At the r2SCAN+rVV10 level, Ti_4 cluster on β-Si3N4(10-10) with 4.5 NH2 and 4.5 NH groups per nm² (lowest flat-lying form) (remark: may include a change of the surface itself; the flat form isn't level) shows a shortest intracluster Ti–Ti distance of 2.44 Å, a d_min(N_surf) of 2.17 Å, a cluster charge by Bader (QTAIM) partitioning of 1.65 e, a m_s of the cluster (Hirshfeld, net) of 1.7 Bohr magnetons and a metal–support adhesion energy of the whole cluster, with the free cluster held in its adsorbed shape (positive if bound) of 4.78 eV.